DFT results

Compound; Symmetry; Method; Result
orthorhombic Ga₃La₃Si; Imm2, no. 44; r2SCAN meta-GGA; "plasma frequency 2.58 eV; rms Fermi velocity 3.23 ×10⁵ m/s; resistivity times mean free path 25.4 ×10⁻¹⁶ Ω m²; lowest plasma frequency 1.74 eV; highest plasma frequency 3.50 eV; resistivity times mean free path along best axis 14.0 ×10⁻¹⁶ Ω m²"
triclinic CaMn₂P₄O₁₄; P1, no. 1; r²SCAN+U; bulk modulus 64 GPa
hexagonal SnPrLi; P6₃mc, no. 186; r2SCAN meta-GGA; "nearest neighbours (Li–Sn) 2.76 Å; nearest neighbours (Li–Pr) 3.24 Å"
orthorhombic Ti₂Sc; Pmmn, no. 59; r2SCAN meta-GGA; volume 19.6 Å³ per atom
orthorhombic YBaON; Pca2₁, no. 29; r2SCAN meta-GGA; "electrons per atom (filled shells, Ba 5p) 5.8; band centre from the valence band top (filled shells, Ba 5p) -11.92 eV; electrons per atom (filled shells, Y 4d) 1.6; band centre from the valence band top (filled shells, Y 4d) -1.39 eV; electrons per atom (filled shells, O 2p) 5.2; band centre from the valence band top (filled shells, O 2p) -2.27 eV"
Sr4Bi2N; Cmmm; r²SCAN+rVV10; states at the Fermi level 0.54 per eV per atom
cubic AgIrSc₄; F4̄3m, no. 216; r2SCAN meta-GGA; states at Fermi level with spin-orbit coupling 0.87 per eV per atom
orthorhombic CoMnMo; Imma, no. 74; r2SCAN meta-GGA; "absorption of a small sphere in water (400 to 700 nm) 8.1 μm²/μm³; absorption of a small sphere in water (700 to 1350 nm) 2.8 μm²/μm³"